crystal; symmetry; functional; specific surface energy [J/m^2]
Ti4Zn2O(100) surface; Fd-3m, no. 227; r²SCAN; 1.86
CuMnGaS3(010) surface; Cm, no. 8; r²SCAN; 0.53
Ba2NbVO6(001) surface; I4/mmm, no. 139; r²SCAN; 1.18
CF4(20-1) surface; C2/c, no. 15; r2SCAN+rVV10; 0.10
palmierite-type Ba3Nb2O8(01-15) surface; -; r2SCAN+rVV10; 0.74
BaGdSb(001) surface; P4/nmm, no. 129; r²SCAN; 0.30
RaBiO2Cl(131) surface; Cmcm, no. 63; r2SCAN+rVV10; 0.54
tetragonal HfO2(103) surface; -; r2SCAN+rVV10; 1.62